According to LAK ΔSCF on r²SCAN geometries, a Ga atom (neighbours O at 1.84, 1.85 and 1.87 Å; H at 1.64 Å; nearest metal Zn at 3.01 Å; 1.64 Å from the defect) at an O vacancy holding two H (charge +2; as one H on metal and a hydroxyl; the missing O was bonded to 1 In, 1 Ga and 1 Zn; nearest metals Zn at 1.7 Å, Ga at 2.0 Å, In at 2.8 Å, Zn at 3.3 Å and Zn at 3.3 Å) in amorphous InGaZnO_x (In/Ga/Zn molar ratio 5/1/6) (remark: not checked against measurements; a learned potential made the glass; without the cell's charged background, about 0.2 eV higher per unit of positive charge) has a core-level Ga 2p binding-energy shift (relative to its element's mean in the defect-free film) of 0.25 eV.
According to r²SCAN ΔSCF, a Ga atom (neighbours O at 1.81, 1.83, 1.85 and 2.00 Å; nearest metal Ga at 2.83 Å; 2.19 Å from the defect) at an O vacancy (charge +2; the missing O was bonded to 2 In and 1 Ga; nearest metals In at 2.1 Å, In at 2.2 Å, Ga at 2.2 Å, In at 3.2 Å and In at 3.9 Å) in amorphous InGaZnO_x (In/Ga/Zn molar ratio 4/1/1) (remark: not checked against measurements; a learned potential made the glass; without the cell's charged background, about 0.2 eV higher per unit of positive charge) has a core-level Ga 2p binding-energy shift (relative to its element's mean in the defect-free film) of 0.41 eV.
According to LAK ΔSCF on r²SCAN geometries, a Ga atom (neighbours O at 1.86, 1.87, 1.88 and 1.88 Å; nearest metal Ga at 2.68 Å; 2.51 Å from the defect) at an O vacancy (charge +2; the missing O was bonded to 2 Ga and 1 Zn; nearest metals Ga at 2.5 Å, Ga at 2.9 Å, Zn at 3.0 Å, Ga at 3.6 Å and In at 3.8 Å) in InGaZnO$_4$ (amorphous, low density, 4.75 g/cm³) (remark: not checked against measurements; a learned potential made the glass; without the cell's charged background, about 0.2 eV higher per unit of positive charge) has a core-level Ga 2p binding-energy shift (relative to its element's mean in the defect-free film) of 0.75 eV.
At the LAK ΔSCF on r²SCAN geometries level, a Ga atom (neighbours O at 1.89, 1.90, 1.90 and 2.00 Å; H at 1.69 Å; nearest metal Ga at 2.87 Å; 1.69 Å from the defect) at an O vacancy holding one H (charge -1; as H on metal; the missing O was bonded to 1 In and 2 Ga; nearest metals Ga at 2.0 Å, In at 2.1 Å, Ga at 2.2 Å, Ga at 2.6 Å and Ga at 3.4 Å) in amorphous In-Ga-Zn oxide (In:Ga:Zn = 2:3:1) (remark: not checked against measurements; a learned potential made the glass; it may ionize in a larger cell; metals trap two of the electrons, and in HSE06 such forms are almost never as stable as charge +1; without the cell's charged background, about 0.2 eV higher per unit of positive charge) shows a core-level Ga 2p binding-energy shift (relative to its element's mean in the defect-free film) of -0.20 eV.
According to LAK ΔSCF on r²SCAN geometries, a Ga atom (with a share of the trapped electrons; neighbours O at 1.88, 1.92 and 2.06 Å; nearest metal Ga at 2.61 Å; 1.63 Å from the defect) at an O vacancy (charge 0; the missing O was bonded to 3 Ga; nearest metals Ga at 1.6 Å, Ga at 1.8 Å, Ga at 2.4 Å, Zn at 2.7 Å and Ga at 3.5 Å) in amorphous InGaZnO_x (In/Ga/Zn molar ratio 1/2/1) (remark: not checked against measurements; a learned potential made the glass) has a core-level Ga 2p binding-energy shift (relative to its element's mean in the defect-free film) of -0.01 eV.
At the PBEsol ΔSCF on HSE06 geometries level, a Ga atom (bonded to 4 As at 2.47 to 2.59 Å; 2.6 Å into the In0.5Ga0.5As from the interface) in a stack of Al2O3 on As-terminated In0.5Ga0.5As(001) (remark: atoms' shifts narrowly missed their lab check; one small model of the interface; the alloy is an ordered stand-in) shows a core-level Ga 2p binding-energy shift (relative to the mean line inside the In0.5Ga0.5As) of 0.02 eV, an initial-state part of the Ga 2p shift (relative to the mean line inside the In0.5Ga0.5As) of -0.01 eV and a final-state (screening) part of the Ga 2p shift (relative to the mean line inside the In0.5Ga0.5As) of 0.03 eV.
According to LAK ΔSCF on r²SCAN geometries, a Ga atom (with a share of the trapped electrons; neighbours O at 1.83, 1.89 and 1.97 Å; nearest metal Ga at 2.45 Å; 1.73 Å from the defect) at an O vacancy (charge 0; the missing O was bonded to 3 Ga; nearest metals Ga at 1.3 Å, Ga at 1.7 Å, Ga at 3.0 Å, Ga at 3.2 Å and Ga at 3.3 Å) in amorphous-phase Ga$_2$O$_3$ (remark: not checked against measurements; a learned potential made the glass; includes a lasting rearrangement of the glass) has a core-level Ga 2p binding-energy shift (relative to its element's mean in the defect-free film) of -0.26 eV.
According to PBEsol ΔSCF on HSE06 geometries, a Ga atom (bonded to 3 O at 1.86 to 1.89 Å and 1 N at 1.88 Å; bonded to the added N; 0.4 Å into the amorphous Al2O3 from the interface) at an O vacancy with added NH (charge 0; at the interface) in a stack of Al$_2$O$_3$ on InGaZn$_4$O$_7$ (both amorphous) (remark: atoms' shifts narrowly missed their lab check; one small model of the interface; includes a wider rearrangement of the stack; atoms move off their sites) has a core-level Ga 2p binding-energy shift (relative to the same atom without the defect) of -0.67 eV, an initial-state part of the Ga 2p shift (relative to the same atom without the defect) of -0.60 eV and a final-state (screening) part of the Ga 2p shift (relative to the same atom without the defect) of -0.07 eV.
According to LAK ΔSCF on r²SCAN geometries, a Ga atom (neighbours O at 1.84, 1.84 and 1.90 Å; H at 1.58 Å; nearest metal In at 3.00 Å; 1.58 Å from the defect) at an O vacancy holding one H (charge -1; as H on metal; the missing O was bonded to 2 In and 1 Ga; nearest metals In at 1.4 Å, In at 1.8 Å, Ga at 2.3 Å, Zn at 3.4 Å and Zn at 3.4 Å) in amorphous InGaZnO_x (In/Ga/Zn molar ratio 1/3/2) (remark: not checked against measurements; a learned potential made the glass; metals trap two of the electrons, and in HSE06 such forms are almost never as stable as charge +1; without the cell's charged background, about 0.2 eV higher per unit of positive charge) has a core-level Ga 2p binding-energy shift (relative to its element's mean in the defect-free film) of -0.38 eV.
According to LAK ΔSCF on r²SCAN geometries, a Ga atom (with a share of the trapped electrons; neighbours O at 1.91, 1.94, 2.10 and 2.25 Å; nearest metal Ga at 2.96 Å; 1.5 Å from the defect) at an O vacancy (charge 0; the missing O was bonded to 3 Ga; nearest metals Ga at 1.5 Å, Ga at 1.7 Å, Ga at 2.3 Å, Ga at 3.1 Å and Zn at 3.1 Å) in amorphous In-Ga-Zn oxide (In:Ga:Zn = 1:4:1) (remark: not checked against measurements; a learned potential made the glass) has a core-level Ga 2p binding-energy shift (relative to its element's mean in the defect-free film) of -0.42 eV.
At the PBEsol ΔSCF on HSE06 geometries level, a Ga atom (bonded to 1 H at 1.54 Å and 3 O at 1.81 to 1.87 Å; bonded to the added H; 2.8 Å into the amorphous SiO2 from the interface at the N face (000-1) of GaN) at interstitial H (charge -1; 4.0 Å into the amorphous SiO2 from the interface at the N face (000-1) of GaN) in a stack of GaN/SiO$_2$ heterostructure formed on the polar surfaces of GaN (remark: atoms' shifts narrowly missed their lab check; one small model of the interface; atoms move off their sites; includes this model's interface dipole) shows a core-level Ga 2p binding-energy shift (relative to the mean line inside the GaN without the defect) of -1.11 eV, an initial-state part of the Ga 2p shift (relative to the mean line inside the GaN without the defect) of -2.03 eV and a final-state (screening) part of the Ga 2p shift (relative to the mean line inside the GaN without the defect) of 0.92 eV.
At the HSE06 ΔSCF on r²SCAN geometries level, a Ga atom (neighbours O at 1.84, 1.87 and 1.93 Å; H at 1.55 Å; nearest metal Zn at 3.15 Å; 1.55 Å from the defect) at an O vacancy holding one H (charge -1; as H on metal; the missing O was bonded to 2 Ga and 2 Zn; nearest metals Ga at 1.8 Å, Zn at 2.6 Å, Zn at 2.8 Å, Zn at 3.3 Å and Zn at 3.4 Å) in amorphous Ga-Zn-O with Ga:Zn = 1:2 (remark: not checked against measurements; a learned potential made the glass; metals trap two of the electrons, and in HSE06 such forms are almost never as stable as charge +1; includes a lasting rearrangement of the glass; without the cell's charged background, about 0.2 eV higher per unit of positive charge) shows a core-level Ga 2p binding-energy shift (relative to its element's mean in the defect-free film) of 0.06 eV.
At the HSE06 ΔSCF level, a Ga atom (bonded to 4 As at 2.47 to 2.49 Å; 2.8 Å into the GaAs from the interface) in a stack of (110) GaAs capped with HfO$_2$ (remark: atoms' shifts narrowly missed their lab check; one small model of the interface) shows a core-level Ga 2p binding-energy shift (relative to the mean line inside the GaAs) of -0.01 eV.
According to r²SCAN ΔSCF, a Ga atom (with a share of the trapped electrons; neighbours O at 1.90, 1.95 and 1.95 Å; nearest metal Ga at 2.50 Å; 1.09 Å from the defect) at an O vacancy holding one H (charge -1; as H on metal; the missing O was bonded to 2 Ga and 2 Zn; nearest metals Ga at 1.1 Å, Ga at 1.7 Å, Zn at 2.5 Å, Ga at 3.2 Å and Zn at 3.4 Å) in amorphous Ga-Zn-O with Ga:Zn = 2:1 (remark: not checked against measurements; a learned potential made the glass; metals trap two of the electrons, and in HSE06 such forms are almost never as stable as charge +1; includes a lasting rearrangement of the glass; without the cell's charged background, about 0.2 eV higher per unit of positive charge) has a core-level Ga 2p binding-energy shift (relative to its element's mean in the defect-free film) of -0.38 eV.
At the HSE06 ΔSCF level, a Ga atom (bonded to 4 O at 1.79 to 2.09 Å and 1 Cl at 2.52 Å; bonded to the added Cl; 0.5 Å into the amorphous InGa3Zn2O8 from the interface) at an O vacancy with added Cl (charge +1; 0.8 Å into the amorphous InGa3Zn2O8 from the interface) in a stack of Al$_2$O$_3$ on InGa$_3$Zn$_2$O$_8$ (both amorphous) (remark: atoms' shifts narrowly missed their lab check; one small model of the interface) shows a core-level Ga 2p binding-energy shift (relative to the mean line inside the amorphous InGa3Zn2O8 without the defect) of 0.95 eV.
According to HSE06 ΔSCF, a Ga atom (bonded to 5 O at 1.87 to 2.10 Å; 1.1 Å into the amorphous InGaZnO4 from the interface) in a stack of amorphous Al2O3 on amorphous InGaZnO4 (remark: atoms' shifts narrowly missed their lab check; one small model of the interface) has a core-level Ga 2p binding-energy shift (relative to the mean line inside the amorphous InGaZnO4) of 0.28 eV.